First-principles data

- monoclinic InGa3N4(010) [wurtzite (11-20)]/chalcopyrite MgGeAs2(100) interface: r2SCAN+rVV10 with HSE06 band edges valence offset (film less substrate) -1.00 eV, conduction offset (film less substrate) -0.326 eV
- rhombohedral Ba2NF(01-12)/A-type Nd2O3(0001) interface, coincidence cell 4: r2SCAN+rVV10 with HSE06 band edges (remark: 4f levels left out) valence offset (film less substrate) 4.45 eV, conduction offset (film less substrate) 1.02 eV
- cubic BaS(100)/monoclinic TaON(11-1) interface: r2SCAN+rVV10 with HSE06 band edges valence offset (film less substrate) 0.648 eV, conduction offset (film less substrate) 0.636 eV
- Pb(001) deposited on trigonal boria-structured B2O3(01−11): r2SCAN+rVV10 spacing 3.06 Å